| formula | case | theory | remark | clamped static relative permittivity perpendicular to the c axis | static dielectric constant parallel to c at constant strain, ε_∥^S |
|---|---|---|---|---|---|
| Al0.83Sc0.17N (wurtzite), Lu content 12.5% of cation sites | zero external stress, random alloy modelled by one Al34Sc8Lu6N48 SQS | HSE06 | - | 9.05 | 12.26 |
| B4-type ZnO with 50% of its cation sites occupied by Mg, columnar dopant ordering along the c axis | Zn24Mg24O48 cell at its equilibrium lattice parameters | PBEsol | not checked against measurements | 7.27 | 8.32 |
| AlN (wurtzite), Zn content 8.33% and Hf content 8.33% of cation sites | (0001) film, ε_xx = ε_yy = 0%, single SQS cell (Al40Zn4Hf4N48) | LDA | not checked against measurements | 8.88 | 11.85 |
| AlN (wurtzite), Lu content 8.33% of cation sites | (0001) film, ε_xx = ε_yy = -1%, single SQS cell (Al44Lu4N48) | PBEsol | not checked against measurements | 8.56 | 10.30 |
| Y-doped wurtzite AlN with Y on 16.7% of cation sites, filling adjacent (0001) planes one after another | Al40Y8N48 cell at its equilibrium lattice parameters | r2SCAN | - | 9.63 | 10.14 |
| cation-deficient wurtzite Al0.75Sc0.25N with 2.08% of cation sites vacant to compensate O on 6.25% of anion sites | zero external stress, random alloy modelled by one Al35Sc12N45O3 SQS | LDA | - | 9.20 | 12.08 |
| AlN (wurtzite), Zn content 8.33% and Zr content 8.33% of cation sites | (0001) film, ε_xx = ε_yy = -2%, single SQS cell (Al40Zn4Zr4N48) | LDA | not checked against measurements | 8.99 | 11.61 |
| wurtzite Al0.75Sc0.25N with Ga on 16.7% of the cation sites | (0001) film at -2% biaxial strain, one quasi-random Al28Sc12Ga8N48 cell | PBEsol | not checked against measurements | 9.66 | 11.70 |